Simulation summary

crystal  space group  case  method  remark  result
Ca2MgO3  P-3m1  Li on Ca's site  r2SCAN with HSE06 band edges  further charges may be stable  unpaired electrons (charge 0) 1; unpaired electrons (charge -1) 0.00
h-BN  P6₃/mmc  N self-interstitial (Nᵢ)  r2SCAN+rVV10 with HSE06 band edges  -  unpaired electrons (charge +1) 2; unpaired electrons (charge 0) 1; unpaired electrons (charge -1) 0.00; unpaired electrons (charge -3) 0.00